Computed values

1. TiSi2O6 in non-crystalline form, reaction Ti-O + NH3 → Ti-NH2 + H-O of one molecule with one Ti-O bond, at one 1.79 Å bond picked as typical, with the attacked Ti bonded to 4 O, and the leaving O to 1 Si and 1 Ti at an angle of 129° to the bond, in the product: r2SCAN+rVV10 (remark: a learned potential made the glass; other bonds change too; the attacked bond doesn't fully break) Ti–O distance (attacked atom to leaving atom) 2.16 angstrom, interatomic distance from the attacked Ti center to the N of the reacting molecule 2.05 angstrom, distance between the N of the molecule and the transferred H 2.40 angstrom, r(leaving O···transferred H) 1.00 angstrom
2. SrTiO3 in non-crystalline form, reaction Ti-O + HF → Ti-F + H-O of one molecule with one Ti-O bond, product, at a typical 1.78 Å Ti–O bond, attacked Ti bonded to 4 O, leaving O to 1 Ti and 3 Sr at 99°, 108° and 133° to the bond: r2SCAN+rVV10 (remark: a learned potential made the glass; other bonds change too; the molecule splits at another bond first; the attacked bond doesn't fully break) Ti–O distance (attacked atom to leaving atom) 1.95 angstrom, interatomic distance from the attacked Ti center to the F of the reacting molecule 2.26 angstrom, distance between the F of the molecule and the transferred H 3.53 angstrom, r(leaving O···transferred H) 1.04 angstrom